Calculated properties

harmonic transition-state theory on rev-vdW-DF2 predicts that MoO(CH2CHCHCH2)(a) → MoO(a) + CH2CHCHCH2(a) on the molybdenum (110) surface (remark: this method missed its lab check on barriers) has a log10 of the reverse rate coefficient in s⁻¹ per surface site at 300 °C, for unit coverages of the reacting species of 8.4. harmonic transition-state theory on optB88-vdW//rev-vdW-DF2 predicts that the reaction SiH2(CH3)2* → SiH(CH3)2* + H* on Ru(0001) (remark: the same calculation in rev-vdW-DF2 missed its lab check on barriers; it probably has a faster way to split; no saddle was found on the path; a reactant or product has no intact minimum) has a log10 of the reverse rate coefficient in s⁻¹ per surface site at 300 °C, for unit coverages of the reacting species of 12.7.